First-principles data

formula & system & method & remark & harmonic vibrational frequency [cm-1] \\
\hline
α-cristobalite SiO$_{2}$(101) slab bearing 4.9 single silanols (≡Si-OH) per square nanometer of surface & gain peak (mostly the umbrella of CH3 bonded to C) in the infrared difference spectrum (after less before, reacting groups only, field normal to the surface, 20 cm-1 line width) of the step O-SiMe3* + AlMe2(OiPr) → O-AlMe(OiPr)* + SiMe4 (earlier: SiMe3(NMe2) binds at O-H and loses NMe2 as HNMe2), computational cell 1.6 nm² in area & r2SCAN+rVV10 & such values missed their lab check in r2SCAN+rVV10; the product may have lower forms & 1382 \\